Simulation summary

When an In atom (with a share of the trapped electrons; neighbours O at 2.10, 2.16, 2.18, 2.20 and 2.57 Å; nearest metal In at 3.04 Å; 1.93 Å from the defect) at an O vacancy (charge 0; the missing O was bonded to 3 In; nearest metals In at 1.8 Å, In at 1.9 Å, In at 2.3 Å, Ga at 3.2 Å and Zn at 3.6 Å) in low-density a-InGaZnO4 (ρ = 4.75 g/cm³) is calculated with HSE06 ΔSCF on r2SCAN geometries (remark: not checked against measurements; a learned potential made the glass), the core-level In 3d binding-energy shift (relative to its element's mean in the defect-free film) is -0.68 eV.